First-principles data

Crystal; Space group; System; Theory; Remark; Result; expt.
lautite (CuAsS); -; -; DFT-LDA; -; D(E) averaged from about 0.4 eV below to about 0.4 eV above E_F 0.110 states/eV per atom; -
Ga2NP; P3m1; -; DFT-LDA; -; D(E) averaged from about 0.4 eV below to about 0.4 eV above E_F 0.075 states/eV per atom; -
costibite cobalt antimony sulfide; No. 31; bismuth substituting for antimony, 1 in every 8 substituted; r2SCAN+rVV10; -; D(E) averaged from about 0.4 eV below to about 0.4 eV above E_F 0.177 states/eV per atom; -
tetragonal Ta2SrBaO6; No. 123; -; r2SCAN+D3(BJ); -; D(E) averaged from about 0.4 eV below to about 0.4 eV above E_F 0.245 states/eV per atom; -
Sr2HgBi2; Ibam; -; DFT (PBEsol); -; D(E) averaged from about 0.4 eV below to about 0.4 eV above E_F 0.233 states/eV per atom; -
hexagonal manganese diboride; No. 191; -; DFT-LDA; not the ground state; "D(E) averaged from about 0.4 eV below to about 0.4 eV above E_F 0.418 states/eV per atom; spin polarization near the Fermi level -3.90 %; maximum atom-resolved spin moment 1.654 μB"; ordered moment 2.6 μB (for Mn, 77 K)
tetragonal Ni2CoS4; No. 141; neutral nickel-on-cobalt antisite, periodic cell with 28 atoms; PW91; -; D(E) averaged from about 0.4 eV below to about 0.4 eV above E_F 0.566 states/eV per atom; -
NiB; Cmcm; Ag substituting for Ni, 1 in 12; r2SCAN meta-GGA; -; D(E) averaged from about 0.4 eV below to about 0.4 eV above E_F 0.318 states/eV per atom; -